DFT results

crystal & space group & method & CIELAB lightness L* & a* coordinate in CIELAB color space & color parameter b* & metric chroma C*$_{ab}$ \\
\hline
Pt$_3$PdMg & P2$_1$/m & r2SCAN & 84 & 0.00 & 2 & 2 \\
Al$_8$CoSc$_2$ & P4/mmm & r2SCAN & 80 & -1 & 1 & 2 \\
Ca2CuAu3Zn4 & P-4m2 & r2SCAN & 89 & 0.00 & 4 & 4 \\
Cu$_2$RhMg$_3$ & P4/mmm & r2SCAN & 88 & 2 & 9 & 9 \\
SnCaGe & Cmcm & r2SCAN & 82 & -1 & 11 & 11 \\
V3CrFe2 & P4/mmm & r2SCAN & 78 & 0.00 & -1 & 1 \\
RuLa$_3$ & Cmcm & r2SCAN & 80 & -1 & 2 & 2 \\
SnCdPt$_6$ & P4/mmm & r2SCAN & 85 & -1 & 6 & 7 \\
InRhSc$_2$ & P4/mmm & r2SCAN & 74 & -1 & 4 & 5 \\
Al$_4$Zn$_3$PdLa$_2$ & P$\bar{4}$m2 & r2SCAN & 80 & 0.00 & 3 & 3 \\
AuBa$_2$P$_2$ & C2/m & r2SCAN+rVV10 & 67 & 1 & -2 & 3 \\
Zn$_8$Au$_4$Ag & Pmm2 & r2SCAN & 87 & 0.00 & 3 & 3 \\
Rh$_4$Sc$_4$Y$_3$ & Immm & r2SCAN & 74 & 1 & 3 & 4 \\
Ca2Ir3Si5 & C2/c & r2SCAN & 72 & 3 & 6 & 7 \\
Hg$_2$La & P6/mmm & r2SCAN & 81 & 3 & 14 & 14 \\
Zn$_3$PtCa$_3$ & C2/m & r2SCAN & 81 & 3 & 2 & 4 \\